DFT results

Compound & Symmetry & Theory & Remark & Result \\
\hline
P-1 Te3SeO8(001) on C2/c Y2SiO5(20-1) & - & r2SCAN+rVV10 & - & ideal work of separation 0.794 J/m²; closest atomic contact across the interface 2.16 Å; interfacial dipole shift -0.160 eV \\
AlHf on amorphous Al2O3 & - & DFT (r2SCAN) & a learned potential made the glass & Φ$_m$ of the separated electrode 3.76 eV; unrelaxed W$_{ad}$ 2.39 J/m² \\
Fe(110) bonded to Si-terminated La$_2$SiO$_5$(010) & - & r2SCAN+rVV10 with HSE06 band edges & - & n-type barrier height 2.05 eV \\
NbN(100)/1L-SnO contact & - & r2SCAN+rVV10 with HSE06 band edges & the sheet didn't stay whole; this method failed a lab check: a barrier's change between two contacts, against spectra & n-type barrier height 1.42 eV; p-type barrier height 2.57 eV \\
monoclinic Sr$_2$B$_2$O$_5$(100)/tetragonal CuGaS$_2$(101) junction & - & r2SCAN+rVV10 & - & ideal work of separation 1.24 J/m²; closest atomic contact across the interface 1.88 Å; interfacial dipole shift -2.85 eV \\
Ga$_4$GeSb$_2$Se & No. 121 & r2SCAN+rVV10 & - & computed band gap 0.37 eV \\
(1 0 0) Al$_7$Cu$_{16}$Zr$_6$ surface & No. 225 & DFT (r2SCAN) & - & γ$_{surf}$ 1.93 J/m² \\
Im-3m Na(100) on Cmcm NiB(010) & - & r2SCAN+rVV10 & - & ideal work of separation 1.23 J/m²; closest atomic contact across the interface 2.59 Å; Φ(Na) − Φ(NiB) -2.54 eV \\
SrZrO3/BaTiO3 on NdScO3(001) & - & a dielectric-dependent hybrid+SOC & this method failed a lab check: barrier for electrons & conduction-band edge of BaTiO$_3$ above that of SrZrO$_3$ -1.82 eV \\
tetragonal TiGa$_3$(101)/orthorhombic FeAl$_6$(001) junction, coincidence cell 2 & - & r2SCAN+rVV10 & - & ideal work of separation 2.83 J/m²; closest atomic contact across the interface 2.34 Å; Φ(TiGa$_3$) − Φ(FeAl$_6$) -0.0190 eV \\
β-Al$_{0.5}$In$_{0.5}$GaO$_3$/β-AlIn$_{0.5}$Ga$_{0.5}$O$_3$ interface (substrate: β-Ga$_2$O$_3$(001)) & - & a dielectric-dependent hybrid+SOC & - & conduction-band edge of β-AlIn$_{0.5}$Ga$_{0.5}$O$_3$ above that of β-Al$_{0.5}$In$_{0.5}$GaO$_3$ 0.172 eV; computed bandgap of β-Al$_{0.5}$In$_{0.5}$GaO$_3$ 4.81 eV; computed bandgap of β-AlIn$_{0.5}$Ga$_{0.5}$O$_3$ 5.14 eV \\
MoSeTe/WS$_2$ vdW heterojunction & - & r2SCAN+rVV10 with HSE06 band edges & this method failed a lab check: barrier for holes & valence-band edge of WS$_2$ above that of MoSeTe -0.805 eV \\